Calculated properties

Crystal, Space group, System, Method, Mean atomic volume [A^3/atom]
SnSi3O8, Immm, -3% biaxial strain in the (010) plane, DFT-PBE, 8.7